First-principles data

monoclinic ZrO2 [P21/c], Ge on Zr's site next to Ge on Zr's site, charge +1, spin 1/2, about Ci symmetry, nucleus: Zr with 7 O at 2.05 to 2.30 Å, 4.52 Å from the atom with the most spin, mean of 2 alike
functional: PBEsol on HSE06 geometries
remark: the isotropic part is numerically unsure by about 3 MHz; the isotropic part lacks core polarization
⁹¹Zr Fermi contact term A_iso: -0.89 MHz